Computed values

compound & space group & theory & result \\
\hline
monoclinic Pd$_8$Ga$_2$B & C2/m, no. 12 & DFT (r2SCAN) & permittivity at 633 nm (ε1) -5.4; permittivity at 633 nm (ε2) 19 \\
monoclinic Pd$_8$Cu$_2$Bi & C2/m, no. 12 & DFT (r2SCAN) & formation energy -0.1 eV/atom \\
rhombohedral Rb$_2$ZnGeCl$_6$ & R$\bar{3}$, no. 148 & r2SCAN with spin–orbit coupling & valence spin splitting 0.00 meV; valence spin splitting coefficient α 0.00 eV Å; conduction spin splitting 0.00 meV; conduction spin splitting coefficient α 0.00 eV Å \\
hexagonal ScAgAl & P$\bar{6}$m2, no. 187 & DFT (r2SCAN) & magnetisation 0.053 T; spin polarisation at Fermi level 37 % \\